First-principles data

We ran r2SCAN+rVV10 on the reaction Zr-O-H* + ZrCl4 → Zr-O-ZrCl3* + HCl (next cycle's ligand exchange; following O-H* + ZrCl4 → O-ZrCl3* + HCl and then O-ZrCl3* + H2O → O-ZrCl2(OH)* + HCl and then O-ZrCl2(OH)* + H2O → O-ZrCl(OH)2* + HCl and then O-ZrCl(OH)2* + H2O → O-Zr(OH)3* + HCl; the grafted Zr is bonded to one O and one OH of the surface) on α-cristobalite SiO2(101) with 4.9 single silanols per nm² (1.63 nm² cell) and found that its TS bond length of the new H-Cl bond is 1.34 Å, its TS bond length of the new Zr-O bond is 2.01 Å, its saddle-point distance R(O···H) of the bond broken in the reaction is 1.63 Å and its saddle-point distance R(Zr···Cl) of the bond broken in the reaction is 2.87 Å.
When the reaction H(g) + SiH2Cl* → SiH2* + HCl(g) (abstraction by a radical) at a surface C atom on otherwise H-covered diamond(110) (a neighbouring C bears H, 1.07 nm² cell) is calculated with r2SCAN+rVV10, the d(H–Cl) at the TS (bond formed) is 1.60 Å, the R(Si-Cl) in the transition-state geometry, bond broken is 2.32 Å and the νi(TS), lower bound is 506 cm-1.
When the reaction O-H* + BCl3 → O-BCl2* + HCl (first ligand exchange) on hydroxylated m-HfO2(-111) slab carrying 2.3 terminal OH, 2.3 bridging OH and 2.3 H2O per square nanometre (simulation box cross-sectional area: 1.31 nm2) is calculated with r2SCAN+rVV10 (remark: other bonds change too), the TS bond length of the new H-Cl bond is 1.96 Å, the TS bond length of the new B-O bond is 1.38 Å, the saddle-point distance R(O···H) of the bond broken in the reaction is 1.01 Å, the saddle-point distance R(B···Cl) of the bond broken in the reaction is 2.73 Å and the lower bound on the magnitude of the unstable-mode frequency at the transition state is 202 cm-1.